DFT results

[r2SCAN+rVV10] α-cristobalite SiO2(101) with 4.9 single silanols per nm², reaction O-SiH2(NEt2)* + O → O-SiH(NEt2)* + OH (hydrogen abstraction by a radical; following O-H* + SiH2(NEt2)2 → O-SiH2(NEt2)* + HNEt2; the grafted Si is bonded to one O of the surface), 1.63 nm² cell (remark: not checked against measurements; a lower path may exist; a spin crossing wasn't calculated; the path was followed in a higher electronic state; the saddle may be that of another motion): transition-state energy relative to the adsorbed state = 0.01 eV, ETS − E(separated reactants) = -0.19 eV, Ea,rev (from adsorbed products) = 6.37 eV, overall reaction barrier, maximum energy rise from any state to a subsequent state, including product desorption = 5.98 eV
[r2SCAN+rVV10] otherwise hydrogen-covered silicon (001)-(2×1) surface, reaction Ge2H6(g) → GeH3* + GeH3* (dissociative adsorption) at neighbouring atoms of two dimers in one row (bare Si and bare Si), surface cell area 2.36 nm² (remark: this method missed its lab check on barriers; a lower path may exist): transition-state energy relative to the adsorbed state = 0.50 eV, ETS − E(separated reactants) = 0.07 eV, activation energy for the back reaction = 2.80 eV, overall kinetic barrier (largest cumulative energy climb between any state and a later one) = 0.50 eV